Computed values

Crystal & Space group & Case & Method & Remark & Electron work function [eV] \\
\hline
In2 S1 Se1 Te1 & Cm, #8 & freestanding sheet, 2L & rVV10 & doubtful & 5.1 \\